A F-for-O substitution adjacent to a B-for-Be substitution in wurtzite BeO in P6$_3$mc, #186 (energetically preferred configuration in each charge state) was studied in r²SCAN (remark: not checked against measurements), where its acceptor level (0/-) above E$_v$ equals 6.77 eV, its ∂(ε(0/-1) − E$_{VBM}$)/∂P equals 34 meV/GPa and its pressure derivative of the (0/-1) level depth below the conduction-band minimum equals 16 meV/GPa.
Within r2SCAN molecular dynamics, one impact of a neutral 5 eV O atom on bare TiN(100) slab (at normal incidence, lateral offsets 1.08 Å from N at the top and 1.12 Å from Ti 0.2 Å down from the top, surface at 0 K) (remark: one trajectory, not a mean) is found to have a maximum depth d$_{max}$ of O below the topmost host atom (negative above it) of -0.79 Å, a shortest distance reached between the projectile and any nitrogen atom of 1.73 Å and a shortest distance reached between the projectile and any titanium atom of 1.36 Å.